BAs(110) (F-43m)/Al2O3(01-12) (R-3c) | r2SCAN+rVV10 | work of separation W_sep 1.12 J m-2 | shortest interfacial contact distance 1.50 Å | dipole potential step across the interface 1.91 eV